formula  case  method  remark  weakening of adsorption relative to the clean surface (positive if weaker) [eV]
CH3CH2O* on PhEt-covered Ru(0001) (1.3 PhEt nm⁻²)  1.59 nm² cell, PhEt: ethylbenzene  RPBE//rev-vdW-DF2  the same calculation in rev-vdW-DF2 missed its lab check on clean surfaces; the clean surface's cell may differ in width  0.20
MoCl4 adsorbed on Mo(110) precovered with 5.3 H per nm²  1.12 nm² cell  r²SCAN+rVV10//rev-vdW-DF2  the same calculation in rev-vdW-DF2 missed its lab check on clean surfaces; it may split as it lands; an adsorbed state may be short-lived  0.04